Task: estimate the rev-vdW-DF2 result for MoPt₂Se₂S₃Te (space group P1, no. 1) (remark: doubtful: the gap is so narrow that the bands may be crossed or inverted).
Answer: calculated band-gap energy 0.10 eV

Q: What does rMS-RPBEl give for Ta4AgAu (space group P1) (remark: doubtful: it includes the strain energy of another functional's geometry)?
A: The ΔH_mix relative to Ta₂Au (C2/m) and Ta₂Ag (C2/m) is -0.616 meV atom⁻¹.

Task: estimate the DFT (PBEsol) result for a (001) film of Pd2Au4In3 (about 8 Å thick (on the ordered crystal's own axes), with Ga for the outermost In).
Answer: vacuum work function 4.82 eV

Task: estimate the HSE06 hybrid DFT result for MgPd₂ (space group Pnma, no. 62).
Answer: electronic DOS in a window of about ±0.4 eV centered on the Fermi energy 0.188 states/eV per atom

Task: estimate the vdW-DF2 result for Ba₂As(110) (space group Fm3̄m, no. 225) (10.9 Å thick) (remark: doubtful: it includes the strain energy of another functional's geometry).
Answer: surface energy per unit area 0.38 J/m2

Q: What does DFT (PBEsol) give for RhAl₆Ge₂ (space group P6̄2m, no. 189)?
A: The lowest Γ-point phonon frequency excluding acoustic modes (imaginary reported as negative) is 86.03 cm^-1.

Q: What does SG4 give for BaAuO₂(101̄0) (space group R3̄m, no. 166) (10.9 Å thick)?
A: The vacuum work function is 4.34 eV.

Task: estimate the r²SCAN+rVV10 result for MoRh₂ (space group Pnma, no. 62).
Answer: electronic DOS in a window of about ±0.4 eV centered on the Fermi energy 0.641 states/eV per atom